Simulation summary

At the MACE-MPA-0 (machine-learned potential) level, a neutral oxygen interstitial in ClI2K3 [#12] (biaxially strained by +2.4% in the (11-20) plane (ordered-cell indices), supercell of 24 atoms, chemical potentials of the pure elements) (remark: doubtful) shows an energy of formation of 0.32 eV. According to DFT (LDA), a neutral Zn-on-Al antisite in ZnAl2O4 spinel [Fd-3m] (28-atom cell, from the pure elements) (remark: doubtful: it includes the strain energy of another functional's geometry) has an energy of formation of 6.04 eV. According to DFT-PBEsol, a neutral tellurium-on-tungsten antisite (next to 3 Se and 3 Te) in ordered WSe1.5Te0.5 [#156] (vs. pure elements, 24 atoms/cell) (remark: doubtful: it includes the strain energy of another functional's geometry) has an energy of formation of 3.65 eV. At the DFT-PBE level, a neutral As interstitial in Ga5AlP3As3 [Pm] (24-atom cell, from the pure elements) (remark: doubtful: it includes the strain energy of another functional's geometry) shows an energy of formation of 4.10 eV. At the PET-OMAD-S (machine-learned potential) level, a neutral sulfur-on-molybdenum antisite in MoS4Zr [#187] (vs. pure elements, 24 atoms/cell) (remark: doubtful: it includes the strain energy of another functional's geometry) shows an energy of formation of 4.60 eV. At the DFT-PBE level, a neutral vacancy in hcp magnesium (vs. pure elements, 36 atoms/cell) (remark: doubtful) shows an energy of formation of 0.84 eV. Experimentally, Mg (hcp, P63/mmc) has a vacancy formation energy of 0.79 eV. At the DFT-PBE level, a neutral vacancy on the carbon sublattice in C2NbZr [#166] (vs. pure elements, 28 atoms/cell) shows an energy of formation of 0.48 eV. At the PBE+D3(BJ) level, a neutral vacancy on the selenium sublattice (site 2 of 2) in Bi3SeTe2 [#156] (vs. pure elements, 36 atoms/cell) (remark: doubtful) shows an energy of formation of 2.05 eV.